First-principles data

alpha-quartz SiO₂(101̄0) carrying 7.6 vicinal silanols per square nanometre, band of the Si-O stretch of OH bonded to Si (one mode per cell) at the reacting site before the step O-H* + SiMe3(NMe2) → O-SiMe3* + HNMe2, 1.3 nm² cell by DFT-PBEsol (remark: not checked against measurements; less sure, as it couples to atoms that were held) -> infrared intensity (per cell, field normal to the surface) 35 km/mol